DFT results

Crystal, System, Theory, Remark, Result
BaMg2P2 (0001) deposited on YOF (0001), -, r²SCAN+rVV10 with HSE06 band edges, -, valence offset (film less substrate) 4.17 eV; conduction offset (film less substrate) -0.73 eV
B substituting for Si at the C49-TiSi2(131)/Si(111) interface, areal density 1.3 × 10¹⁴ cm⁻², HSE, another sort of site lies lower; an idealized interface; the same calculation in r2SCAN failed its lab check, electron barrier 0.94 eV; hole barrier 0.21 eV
P21/m HfS3(001) on R-3m Bi2Te2Se(0001), -, r²SCAN+rVV10 with HSE06 band edges, -, valence offset (film less substrate) -1.31 eV
Cu(001) on LaScO3(001) (orthorhombic perovskite structure), -, r²SCAN+rVV10, this method failed a lab check: a work of adhesion's change between two substrates, work of separation 1.29 J/m²; work of adhesion (at most twice the metal's surface energy) 1.29 J/m²; contact angle 111 degrees